Calculated properties

Crystal  Space group  System  Functional  Remark  Result
ordered Zr₀.₅Ti₀.₅N  P3̄m1  fixed ZrMoN₂ cell  DFT (PBEsol)  -  mean NN distance 2.182 angstrom; average distance from the Ti site to its 6 nearest neighbors 2.128 angstrom
SbInSeTe₂  -  atomically thin sheet  DFT (PBE)  -  theoretical band-gap energy 0.58 eV
ordered Ga₀.₅Al₀.₅As  C222  ε_biax = +1.5% in the (010) plane  DFT (PBE)  -  distance from As to its farthest first-shell neighbor 2.512 angstrom; out-of-plane strain ε⊥ for the (010) orientation -1.376 %
Ba₃SrNb₂O₉  P6₃/mmc  pressure: 6 GPa  DFT (PBE)  doubtful  average electron effective mass 1.37 m_0
FeSb₂  I4/mcm  -  PET-OMat-S (machine-learned potential)  not the ground state  ΔE relative to Pnnm 179.2 meV per atom
PtSe₂  -  atomically thin sheet, -1.2% in-plane uniaxial strain perpendicular to the shortest lattice vector  hybrid DFT (HSE06)  -  VBM depth below vacuum 6.08 eV
WMo₂VS₈  Pmm2  -  DFT (LDA)  -  theoretical band-gap energy 0.00 eV
GaAlInB₅N₈  Pm  ε_biax = -0.75% in the (001) plane  revPBE  -  hole effective mass (harmonic mean over directions) 0.995 m_0
ordered ZnSe₀.₅Te₀.₅  Pm  -  DFT (PBEsol)  -  average volume per atom 24.9 Å³ per atom
epsilon-FeSi  P213  -1.6% uniaxial strain along [111]  SevenNet-0 (machine-learned potential)  -  minimum optical phonon frequency ω_min at the Γ point (imaginary modes negative) 110.5 cm^-1
Ga₃PBi₂  Imm2  -  PET-MAD-S 1.6 (machine-learned potential)  -  average volume per atom 27.6 Å³ per atom
Mg₂PBr  P3m1  ε_biax = -1.2% in the (0001) plane  DFT (PBE)  -  out-of-plane strain ε⊥ for the (0001) orientation 0.558 %